crystal	symmetry	system	method	remark	result
GaAs (gallium arsenide)	F-43m, #216	Cu interstitial at the (111) CTB, a rotation twin, charge +1, relative to its lowest site in the bulk on the polar fault's lower-energy side	PBEsol on rescaled r2SCAN geometries (VASP)	not checked against measurements; uncertain by about 0.005 eV from the potential step across the fault	defect site energy at a distance of 1.5 Å from the central plane of the fault in the cation-face direction (coordination: 3 As, 3 Ga) 0.001 eV
adsorbate-free, TiO2-terminated (001) slab of tetragonal SrTiO3	-	etch step CH3F(g) → CH3 (on 1 O) + F (on 1 Ti) (CH3F breaking its C-F bond), 1.21 nm² cell	r2SCAN+rVV10	-	transition-state Bader charge of the reacting Ti atom 2.36 e; transition-state Bader charge of the reacting O atom -1.18 e; transition-state Bader charge of the reacting C atom 0.15 e; transition-state Bader charge of the reacting F atom -0.65 e
(2×1) Si(100) with H on every dimer atom, one each	-	etch step (*Si)2(*SiH)Si(OH) + H2O(g) → (*Si)2Si(OH)2 + *SiH2 (H2O breaking the Si-Si dimer bond), 1.18 nm² cell	r2SCAN+rVV10	-	r(Si-O) at the TS, bond formed 1.92 Å; r(Si-H) at the TS, bond formed 2.28 Å; oxygen-hydrogen distance in the transition-state geometry, for the bond that breaks 1.00 Å; Si-Si distance at the transition state, a bond that the reaction breaks 3.10 Å; lower limit of the imaginary vibrational frequency at the transition state 229 cm-1
SrGeO3 with the defect pyrochlore structure	-	stress-free	DFT (PBEsol)	not checked against measurements; the defect-pyrochlore cell's phonons weren't tested	energy difference ΔE relative to the perovskite structure 1348.4 meV per formula unit